Computed values

Q: What does HSE06 give for interstitial H in Al2SbAs (P-4m2) (an ordered alloy)?
A: The distance from the H atom to its nearest neighbour, As (charge +1) is 1.55 Å and the distance from the H atom to its nearest neighbour, Al (charge -1) is 1.78 Å.